HSE06 on r2SCAN geometries predicts that a Zn atom (bonded to 5 O; 3.41 Å from the defect) at an O vacancy holding two H (charge +2; as one H on metal and a hydroxyl; the missing O was bonded to 1 Ga and 3 Zn; nearest metals Ga at 1.7 Å, Zn at 2.1 Å, Zn at 2.1 Å, Zn at 2.3 Å and Zn at 3.4 Å) in amorphous Ga-Zn-O with Ga:Zn = 1:5 (remark: such values missed their lab check; a learned potential made the glass) has a ⁶⁷Zn C_Q of -12.3 MHz.

HSE06 on r2SCAN geometries predicts that a Zn atom (bonded to 4 O; 2.52 Å from the defect) at interstitial H (charge +1; as a hydroxyl; nearest metals Zn at 2.5 Å, In at 2.7 Å, Zn at 3.0 Å, Zn at 3.1 Å and Ga at 3.4 Å) in low-density non-crystalline InGaZnO$_4$ (mass density 5.24 g/cm³) (remark: such values missed their lab check; a learned potential made the glass; includes a lasting rearrangement of the glass) has a ⁶⁷Zn C_Q of 19.9 MHz.

HSE06 on r2SCAN geometries gives a Zn atom (bonded to 4 O at 1.95 to 2.02 Å) in amorphous In-Zn-O with In:Zn = 1:2 (melt-quench model no. 5, without defects) (remark: such values missed their lab check; a learned potential made the glass) a ⁶⁷Zn C_Q of -12.1 MHz.

LAK on r2SCAN geometries gives a Zn atom (bonded to 5 O; 2.66 Å from the defect) at an O vacancy holding one H (charge +1; as H on metal; the missing O was bonded to 1 Ga and 3 Zn; nearest metals Zn at 1.6 Å, Ga at 2.3 Å, Zn at 2.5 Å, Ga at 3.0 Å and Zn at 3.2 Å) in non-crystalline In–Ga–Zn oxide with [In]:[Ga]:[Zn] = 1:3:6 (remark: such values missed their lab check; a learned potential made the glass) a ⁶⁷Zn C_Q of 16.2 MHz.